AlB2Ga5N8 (space group P3m1), external pressure of 12 GPa
functional: DFT-HSE06
cell parameter a: 2.983 angstrom
lattice constant c: 19.55 angstrom
density: 5.615 g/cc
mean nearest-neighbour distance: 1.760 angstrom
distance from boron to the closest atom in its first coordination shell: 1.488 angstrom
longest B bond length in the first coordination shell: 1.496 angstrom